DFT results

| compound | symmetry | functional | shear modulus G [GPa] | Young modulus [GPa] |
|---|---|---|---|---|
| B4CrSiV3 | Pmmn | PBE | 212 | 501 |
| In2LaPt | Cmcm | r2SCAN | 31 | 82 |